Task: estimate the r²SCAN result for an O atom (neighbours Ga at 1.91 Å (which has 5 O), Zn at 1.91 Å (4 O), Ga at 1.92 Å (4 O); 3.11 Å from the defect) at an O vacancy (charge +1; the missing O was bonded to 1 In, 1 Ga and 2 Zn; nearest metals Zn at 1.6 Å, Ga at 1.9 Å, Zn at 2.3 Å, In at 3.0 Å and Ga at 3.2 Å) in amorphous InGaZnO₄ (remark: a learned potential made the glass; the structure isn't a minimum in HSE06; this form is never the stable one in HSE06).
Answer: s-projected atomic spin population (PAW sphere) 0.007 electrons and atomic p spin population (PAW sphere) 0.090 electrons